Formula, Space group, Case, Theory, Result
VSc₂N₃, P3̄m1, -, PBE, DOS within ~0.2 eV of EF 0.268 states/eV per atom
Ta2NbN3, Ima2, "(010) surface, 13.4 Å film", PBE, DOS within ~0.2 eV of EF 0.354 states/eV per atom
CaSn, Cmcm, "(010) surface, 5.6 Å film", LDA, DOS within ~0.2 eV of EF 0.435 states/eV per atom
RuCoGeSi, P4mm, -, rev-vdW-DF2, DOS within ~0.2 eV of EF 0.682 states/eV per atom; mean carrier speed at the Fermi energy 2.480 10⁵ m/s